Calculations on one impact of a neutral 15 eV Ar atom on rearranged form of amorphous SiO2 with F (incident along the normal, aimed at a point 0.1 Å from the highest Si atom, on a line that passes 0.89 Å from F 0.8 Å above the top and 0.10 Å from Si 0.4 Å below the top, slab at 0 K) with r2SCAN molecular dynamics (remark: not checked against measurements; one trajectory, not a mean; a learned potential made the glass) yield an off-normal exit angle of the reflected Ar projectile of 54 ° and an angular deflection of the scattered argon from its initial direction of 126 °.